First-principles data

amorphous SiO₂ with an areal fluorine density of 4.1 atoms/nm², etch step (*O)2SiF2 + HF(g) + HF(g) → (*O)SiF3 + *OH + HF(g) (HF breaking the Si-O back bond, with a second HF as the proton's relay), attack on the 1.61 Å bond of the Si with pre-reaction bonds to F (1.56, 1.58 Å) and O (1.60, 1.61 Å), in a cell of 1.45 nm² by rev-vdW-DF2//r2SCAN+rVV10 (remark: not checked against measurements; a lower adsorbed state, with the proton already passed, may exist; one patch of a glass that a learned potential made; one site of one small amorphous model; the surface is metastable, as it has a lower form) => ΔE_ads of the co-adsorbed reactant pair (negative if favorable) -0.71 eV
Si(111), with one H on each top Si atom, etch step (*Si)2SiF2 + HF(g) + HF(g) → (*Si)SiF3 + *SiH + HF(g) (HF breaking the Si-Si back bond, with a second HF as the proton's relay; once the site has reacted with 1 HF), 1.15 nm² cell by ωB97M-V//r2SCAN+rVV10 with a CCSD(T) cluster correction (remark: not checked against measurements) => pre-reaction coadsorption energy of both molecules, negative when bound -0.62 eV, ΔE (separated reactants → separated products) -1.27 eV, energy change from the separated reactants to the products as adsorbed, desorption not included -1.49 eV, E_des(product) 0.21 eV
OH/NH-terminated β-Si₃N₄(0001) (6.0 OH/nm², 6.0 NH/nm²), etch step (*N)2(*NH)Si(OH) + HF(g) + HF(g) → (*N)2SiF(OH)···*NH2 + HF(g) (HF adding across the Si-N back bond (to *NH), with a second HF as the proton's relay), A_cell = 1.50 nm² by HSE06-D3(BJ)//r2SCAN+rVV10 with a CCSD(T) cluster correction (remark: not checked against measurements; the surface is metastable, as it has a lower form) => ΔE_ads of the co-adsorbed reactant pair (negative if favorable) -1.00 eV, ΔE_rxn with reactants and products at infinite separation 0.52 eV, energy of reaction from infinitely separated reactants to surface-bound products prior to desorption 0.00 eV, E_des of the gaseous product 0.52 eV
4H-SiC(0001), with one OH on each top Si atom, etch step (*C)3Si(OH) + H2O(g) + H2O(g) → (*C)2Si(OH)2 + *CH + H2O(g) (H2O breaking the Si-C back bond, with a second H2O as the proton's relay), 0.98 nm² cell by r2SCAN+rVV10 (remark: not checked against measurements; on the hexagonally stacked one of this polytype's two terraces) => ΔE_ads of the co-adsorbed reactant pair (negative if favorable) -1.10 eV, ΔE_rxn with reactants and products at infinite separation 1.94 eV, ΔE_rxn (separated reactants → separated products, best site found) 1.67 eV, energy of reaction from infinitely separated reactants to surface-bound products prior to desorption 1.39 eV
fluorinated monoclinic HfO2(001), with 7.6 bridging F per nm², etch step *HfF2 + *O + HF(g) + H2O(g) → *HfF2-F + *O-H + H2O(g) (HF splitting its H-F bond over HfF2 and O, with H2O as the proton's relay), 1.06 nm² cell by RPBE//r2SCAN+rVV10 (remark: not checked against measurements; the surface is metastable, as it has a lower form) => pre-reaction coadsorption energy of both molecules, negative when bound -1.08 eV, ΔE (separated reactants → separated products) -0.99 eV, energy change from the separated reactants to the products as adsorbed, desorption not included -1.34 eV, E_des(product) 0.35 eV